Simulation summary

LAK on r²SCAN geometries gives a Zn atom (with a share of the trapped electrons; neighbours O at 1.95, 1.99 and 2.03 Å; nearest metal Ga at 2.47 Å; 1.5 Å from the defect) at an O vacancy holding one H (charge -1; as H on metal; the missing O was bonded to 2 Ga and 1 Zn; nearest metals Zn at 1.5 Å, Ga at 1.7 Å, Ga at 2.1 Å, In at 3.3 Å and In at 3.8 Å) in low-density non-crystalline InGaZnO4 (mass density 5.24 g/cm³) (remark: such values missed their lab check; a learned potential made the glass; metals trap two of the electrons, and in HSE06 such forms are almost never as stable as charge +1) a quadrupole coupling C_Q of ⁶⁷Zn of 9.1 MHz and a field-gradient asymmetry η of 0.70.